NbSn (P2_13, no. 198); GGA-PBEsol; electron-phonon coupling constant λ 0.367; electrons' mean free path at 300 K 5.462 nm
Sr2PdGe (Amm2, no. 38), lattice parameters set to Ba2PdGe values; r²SCAN; electron-phonon coupling constant λ 0.661; electrons' mean free path at 300 K 2.684 nm
V5In (Cmmm, no. 65), lattice parameters set to V5Al values; r²SCAN; electron-phonon coupling constant λ 0.507; electrons' mean free path at 300 K 3.050 nm
WTaNbAl9 (Fmm2, no. 42); r²SCAN; electron-phonon coupling constant λ 0.496; electrons' mean free path at 300 K 6.063 nm
NbPd2 (Cmcm, no. 63), lattice parameters set to NbNi2 values; GGA-PBEsol; electron-phonon coupling constant λ 0.386; electrons' mean free path at 300 K 6.263 nm
SrCaCuGa (Amm2, no. 38), lattice parameters set to SrCaPdGa values; r²SCAN; electron-phonon coupling constant λ 0.494; electrons' mean free path at 300 K 4.908 nm
LuNi4Sn (F-43m, no. 216); r²SCAN; electron-phonon coupling constant λ 0.263; electrons' mean free path at 300 K 4.234 nm
WMo3C4 (Pmm2, no. 25); r²SCAN; electron-phonon coupling constant λ 0.177; electrons' mean free path at 300 K 22.19 nm
RuAl7 (P-1); r²SCAN; electron-phonon coupling constant λ 0.703; electrons' mean free path at 300 K 4.807 nm
RuB (Immm); GGA-PBEsol; electron-phonon coupling constant λ 0.219; electrons' mean free path at 300 K 17.89 nm
Cu4Ni (C2/m, no. 12), lattice parameters set to Cu4Al values; r²SCAN; electron-phonon coupling constant λ 0.108; electrons' mean free path at 300 K 28.80 nm
RuCu2 (Cmcm, no. 63); r²SCAN; electron-phonon coupling constant λ 0.331; electrons' mean free path at 300 K 4.542 nm
W3P (Pm-3n, no. 223); GGA-PBEsol (remark: doubtful); electron-phonon coupling constant λ 1.986; electrons' mean free path at 300 K 1.602 nm
PdAg3N (Pm-3m, no. 221); GGA-PBEsol (remark: doubtful); electron-phonon coupling constant λ 0.074; electrons' mean free path at 300 K 26.20 nm
LaAuAl (Imm2, no. 44); r²SCAN; electron-phonon coupling constant λ 0.311; electrons' mean free path at 300 K 6.294 nm
RuAl3 (Pm-3n, no. 223); GGA-PBEsol; electron-phonon coupling constant λ 0.322; electrons' mean free path at 300 K 9.439 nm